β-Si3N4(0001) with 6.0 NH2 and 6.0 NH per nm², etch step (*N)2(*NH)SiBr + HF(g) + H2O(g) → (*N)2SiBrF···*NH2 + H2O(g) (HF adding across the Si-N back bond (to *NH), with H2O as the proton's relay), 1.50 nm² cell by RPBE//r2SCAN+rVV10 (remark: r2SCAN+rVV10 missed its lab check on barriers) → E_act (adsorbed reactants → TS) 1.70 eV, ETS (relative to separated reactants) 1.21 eV
Si(111), with one H on each top Si atom, etch step (*Si)SiH(OH)2 + HF(g) + H2O(g) → *SiH + H2O(g) + SiHF(OH)2(g) (HF breaking the last Si-Si back bond, with H2O as the proton's relay), 1.15 nm² cell by r2SCAN+rVV10 (remark: this method missed its lab check on barriers; a lower path may exist) → E(TS) − E(adsorbed state) 1.73 eV, ETS relative to the separated reactants 0.60 eV, activation energy of the reverse reaction, measured from the adsorbed products 2.54 eV
OH-terminated α-cristobalite SiO2(101), 4.9 single SiOH/nm², reaction OH* + EtSH → SEt* + H2O (surface group's replacement), 1.63 nm² surface cell by HSE06-D3(BJ)//r2SCAN+rVV10 (remark: not checked against measurements) → barrier height referenced to the adsorbed state 1.62 eV, TS energy vs. separated reactants 0.93 eV, reverse reaction barrier relative to the adsorbed product state 1.20 eV
a-WO3 with 4.1 OH/nm² (W native oxide model), reaction Ru(tmm)(CO)3 → Ru(tmm)(CO)2* + CO (Ru(tmm)(CO)3 = tricarbonyl(trimethylenemethane)ruthenium), 1.46 nm² supercell by HSE06-D3(BJ)//r2SCAN+rVV10 (remark: r2SCAN+rVV10 missed its lab check on barriers; one patch of a glass that a learned potential made) → surface reaction barrier starting from the adsorbed state 1.69 eV, apparent activation energy relative to the separated reactants 1.05 eV
a-Ta2O5 with a surface OH coverage of 4.7 per nm², reaction O-H* + Hf(MeCp)2Me2 → O-Hf(MeCp)2Me* + CH4 (Hf(MeCp)2Me2 = dimethylbis(methylcyclopentadienyl)hafnium), 1.27 nm² supercell by HSE06-D3(BJ)//r2SCAN+rVV10 (remark: r2SCAN+rVV10 missed its lab check on barriers; one patch of a glass that a learned potential made; the saddle covers only part of the step; the slab has a lower form) → surface reaction barrier starting from the adsorbed state 0.46 eV, apparent activation energy relative to the separated reactants -1.23 eV
H-terminated Ge(110) except at the reaction site, reaction GeH3C4H9(g) → GeH2C4H9* + H* (dissociative adsorption) at two bonded surface atoms (bare Ge and bare Ge), 1.36 nm² surface cell by RPBE//r2SCAN+rVV10 (remark: r2SCAN+rVV10 missed its lab check on barriers) → barrier height referenced to the adsorbed state 0.87 eV, TS energy vs. separated reactants 1.12 eV, reverse barrier 1.83 eV, overall barrier height, largest energy difference between any state and a later, higher one 1.12 eV
adsorbate-free W(110), reaction WF5* → WF4* + F* (further dissociation; following WF6 → WF5* + F*; the grafted W is bonded to four W of the surface), 1.13 nm² surface cell by RPBE//r2SCAN+rVV10 (remark: not checked against measurements) → barrier height 0.31 eV, reverse barrier 0.90 eV
unpassivated AlN(10-10) surface, etch step NF3(g) → 3 F (each on 1 Al) + N (on 1 Al and 1 N) (NF3 breaking its N-F bond), 0.93 nm² surface cell by r2SCAN+rVV10 (remark: not checked against measurements; no saddle was found; the barrier from the intact adsorbed state is unknown) → ΔE‡ relative to the initial state of the path 0.00 eV
β-Ga2O3(010) slab with a fluorinated surface holding 11.6 F per nm², ligand transfer F* + Al(CH3)3 → CH3* + AlF(CH3)2, which hands CH3 to a top Ga atom (originally bonded to 3 F and 2 O), 1.37 nm² surface cell by ωB97M-V//r2SCAN+rVV10 (remark: r2SCAN+rVV10 missed its lab check on barriers; a ligand has nearly transferred in the adsorbed state; the saddle may be that of another motion; the surface is metastable, as it has a lower form) → E(TS) − E(adsorbed state) 0.18 eV
TiN (100), bare, reaction HfCl4 → HfCl3* + Cl* at a full inhibitor layer of bis(dimethylamino)dimethylsilane (bound by SiMe2(NMe2)2 → SiC4H12N* + C2H6N*; 1.1 per nm²), 1.78 nm² supercell by rev-vdW-DF2//r2SCAN+rVV10 (remark: not checked against measurements; its electronic state is in doubt) → surface reaction barrier starting from the adsorbed state 0.65 eV
Al2O3 (amorphous), reaction Al-O + NH3 → Al-NH2 + H-O of one molecule with one Al-O bond, at the bond giving the lowest saddle point located by r2SCAN+rVV10 (remark: barely checked against measurements; a learned potential made the glass; probably about 0.2 eV too low, to judge by coupled cluster on molecules; the search is unsure in glasses with a metal; the molecule may have easier ways to react) → barrier to reaction from the molecule's energetically most favourable state beside the bond 0.80 eV
otherwise clean Si(001)-2×1 with one Sn atom occupying the closest equivalent top site that is not bonded to the site, reaction Cl* + H* → HCl(g) (recombinative desorption) at neighbouring atoms of two dimers in one row (Si-Cl and Si-H), 2.36 nm² surface cell by rev-vdW-DF2//r2SCAN+rVV10 (remark: r2SCAN+rVV10 missed its lab check on barriers; a state with two lone dangling bonds may have a lower, spin-polarized form; the saddle may be that of another motion) → barrier height 2.04 eV, reverse reaction barrier relative to the adsorbed product state 0.10 eV, overall barrier height, largest energy difference between any state and a later, higher one, counting desorption 2.32 eV